With r2SCAN+rVV10, we obtain for the (100) facet of Nb2Co2In [P4/mbm] (d_slab = 3.5 Å) a density of states within about 0.2 eV of the Fermi level of 0.855 states/eV per atom, a spin polarisation near the Fermi level of 43.72 % and a largest spin moment on one atom of 1.696 μB.

Calculations on the (010) surface of Pd13Si2 [P-1] (12.0 Å film) with DFT-HSE06 yield a work function of 4.73 eV.

Calculations on a zinc-on-platinum substitution (Zn_Pt) (site 2 of 3) in CoPt5Ni4 [P4/mmm] (20% Zn doping) with TM yield a density of states within about 0.4 eV of the Fermi level of 1.120 states/eV per atom, a spin polarisation near the Fermi level of -36.04 %, a net spin moment of the cell of 4.984 μB and a largest spin moment on one atom of 1.942 μB.

With DFT-HSE06, we obtain for ordered Hg0.5Zn0.5S [Pmn21] a lattice constant a of 3.987 Å, a lattice constant b of 8.038 Å, a lattice constant c of 5.672 Å, a density of 6.031 g/cm³, a mean distance to the nearest neighbour of 2.397 Å and a shortest distance between two atoms of 2.340 Å.